DFT results

| Formula | Symmetry | System | Theory | Remark | Result |
|---|---|---|---|---|---|
| a Si vacancy with added H near the interface of Si4O5N2 on Si(001) | - | 3.4 Å into the Si from interface 1 | r2SCAN | one site in one model; a nearby site is lower; a lower state of another sort isn't counted; a broken-symmetry spin state; not checked against measurements | ΔE_rxn for passivation (ref. molecular H₂, EF at Si midgap, neg. = exothermic) -0.95 eV |
| MoN | Pnma | V migration by the vacancy mechanism, on Mo's site, paired with a vacancy of Mo, axes b < c < a, rich limits set by the pure elements or spontaneous vacancies, ignoring other compounds | PBEsol on r2SCAN geometries | the same calculation in r2SCAN missed its lab check; the perfect host can distort, which makes this less sure; diffusion in real samples may be far faster | Q with thermal equilibrium vacancies (Mo-rich limit) 3.73 eV; Q with thermal equilibrium vacancies (N-rich limit) 2.66 eV |
| In-Ga-Zn oxide (amorphous, 3:2:1 metal atomic ratio) | - | In atom (bonded to 5 O and 1 H; to 6 O without the defect; 2.22 Å from the defect) at an O vacancy holding one H (charge +1; as H on metal; the missing O was bonded to 3 In and 1 Ga; nearest metals In at 2.1 Å, In at 2.3 Å, In at 2.3 Å, Ga at 2.4 Å and Ga at 3.7 Å) | r2SCAN | not checked against measurements; a learned potential made the glass; without the cell's charged background, about 0.2 eV higher per unit of positive charge; with the core hole its sign may differ | initial-state ΔBE(In 1s) vs. the In mean in the defect-free film -0.44 eV; change in the atom's initial-state In 1s binding energy on introducing the defect 0.25 eV |
| Ti at the Σ9 (114)[1-10] symmetric tilt grain boundary in fcc Ir | - | one solute atom per 1.25 nm² | r2SCAN | not checked against measurements; the parted cell's thin grains changed as it relaxed | FS segregation energy with the solute staying at the site exposed by cleavage, substitutional site in bulk Ir as zero (negative = bound) 0.08 eV |
| amorphous indium germanium oxide (In:Ge = 5:1 in atomic ratio) with interstitial hydrogen | - | - | HISS | a learned potential made the glass; not checked against measurements | σ[ε(+1/-1)] over sites (q = -1: hydride only) 0.22 eV |
| ferroelectric orthorhombic ZrO₂ (space group Pca21) with 3.12% of the anion sites occupied by N and 3.12% by H | - | uniform P → −P switching, polar ↔ spacer layer conversion, unstressed Zr₃₂O₆₀N₂H₂ cell | r2SCAN+rVV10 | not checked against measurements | polarisation switching barrier 52.5 meV per formula unit; end-point energy difference of the switching path (final minus initial) at fixed dopant arrangement 37.2 meV per formula unit; Ps = ΔP/2 along the c axis 51.4 μC cm⁻² |
| surface-hydroxylated m-HfO₂(1̄11) (2.3 OH_t and 2.3 OH_br per nm²) | - | N atom (bonded to 2 C and Zr; accepting an H bond from O; one of 2 alike) of intact adsorbed ZrCp(NMe2)3, θ = 0.76 nm⁻² | PBEsol ΔSCF on r2SCAN+rVV10 geometries | not checked against measurements | N 1s core-level binding-energy shift relative to N bonded to 2 C and Zr in gaseous ZrCp(NMe2)3, averaged over 3 such atoms 0.28 eV |
| reaction of [MoO(OH)₃(H₂O)] with C₆H₆O₂ in water to give [MoO(C₆H₄O₂)(OH)(H₂O)] and 2 H₂O | - | ligand, in any protonation state: catecholate | ωB97M-V/C-PCM//B3LYP-D4 with no outer waters | not checked against measurements, and ωB97M-V/SMD's mean absolute error on binding constants is 9.3 log units | log K at 25 °C 3.9 |
| decomposition of adsorbed BH₂N(C(CH₃)(NCH₃))(CH₃) to adsorbed BHN(C(CH₃)(NCH₃))(CH₃) and adsorbed H over Ru(0001) | - | - | harmonic transition-state theory on r2SCAN+rVV10//rev-vdW-DF2 | the same calculation in rev-vdW-DF2 missed its lab check on barriers; a lower, chelated state may have been missed | log10 of the forward rate constant in s⁻¹ at 200 °C 12.4; log10 of the forward rate constant in s⁻¹ at 300 °C 12.6; log10 of the forward rate constant in s⁻¹ at 400 °C 12.8 |
| a free-standing (001) film of 6 cation layers cut from polar orthorhombic (Pca21) ZrO2 | - | polar axis c, 1×2 cell, with 2 × (OH⁻ added on the positive face and H⁺ added on the negative face), doped with 2 In for Zr and 1 O vacancy per 53 Å² cell, dopants in the outermost cation layer at the polarization's negative face | r2SCAN+rVV10 | not checked against measurements | mean change on doping in the bond vectors of cation layer 1, counted from the polarization's positive face 0.01 angstrom; mean change on doping in the bond vectors of cation layer 2, counted from the polarization's positive face 0.01 angstrom; mean change on doping in the bond vectors of cation layer 3, counted from the polarization's positive face 0.02 angstrom; mean change on doping in the bond vectors of cation layer 4, counted from the polarization's positive face 0.06 angstrom; mean change on doping in the bond vectors of cation layer 5, counted from the polarization's positive face 0.24 angstrom; mean change on doping in the bond vectors of cation layer 6, counted from the polarization's positive face 0.75 angstrom |
| H_i in a-In-Ga-Zn-O (In:Ga:Zn = 5:1:3) | - | 168-atom model no. 6, EF = E_CBM, chemical potential from ½H₂ | r2SCAN | a learned potential made the glass; the activation energy is too high, to judge by measurements | E_f + Em (lowest formation energy, long-range migration barrier), q = +1 -0.20 eV |
| alpha-Al₂O₃ | - | interstitial iridium atom (Irᵢ), charge -2, spin 1/2, about C1 symmetry, nucleus: Al with 4 O at 1.76 to 1.90 Å and 1 Ir at 2.25 Å, 2.25 Å from the atom with the most spin | DD-PBE0 on HSE06 geometries | a lower, rearranged state exists | ²⁷Al quadrupolar coupling constant 8.40 MHz; N↑ − N↓ in the atom's Voronoi cell 0.000 electrons |
| a single Zn adatom on bare MgO(100) | - | - | r2SCAN+rVV10 | this method missed its lab check on metal adatoms | E_ads (vs. isolated atom, negative = bound) -0.297 eV |
| initially bare amorphous InGaZnO4, after adsorbing 3.4 HCl per nm² | - | removal of one surface atom as ZnCl2(g), 1.16 nm² cell | RPBE//r2SCAN+rVV10 | not checked against measurements; a rebuilt layer, which a real surface needn't reach; an upper bound; one patch of a glass that a learned potential made | lowest-energy removal cost among the sites examined, any ligands taken off the surface 2.45 eV |
| reaction MoO2(acac)2* → MoO2(CH3C(O)CHC(CH2)O)(acac)* + H* on Mo(321) precovered with 7.8 H per nm² | - | 1.67 nm² cell, acac: acetylacetonate | harmonic transition-state theory on optB88-vdW//rev-vdW-DF2 | the same calculation in rev-vdW-DF2 missed its lab check on clean surfaces' barriers; the barrier may be far too high, as the path may not begin at the reactant's lowest pose; may be too fast, as any rise to the separated fragments isn't counted; further bonds break past the saddle | log10 of the forward rate constant in s⁻¹ at 200 °C 4.1; log10 of the forward rate constant in s⁻¹ at 300 °C 5.7; log10 of the forward rate constant in s⁻¹ at 400 °C 6.8; log10 of the reactive sticking probability at 300 °C, assuming no blocking by the layer 0.0 |
| Ga₂O₃ in the amorphous phase | - | Ga atom (bonded to 4 O; 3.87 Å from the defect) at interstitial H (charge -1; as H on metal; nearest metals Ga at 1.6 Å, Ga at 1.9 Å, Ga at 2.9 Å, Ga at 3.0 Å and Ga at 3.4 Å) | r2SCAN | such values missed their lab check; a learned potential made the glass; usually not the lowest form at this charge; includes a lasting rearrangement of the glass | gallium-71 quadrupolar coupling C_Q -14.4 MHz; quadrupolar asymmetry parameter ηQ 0.59 |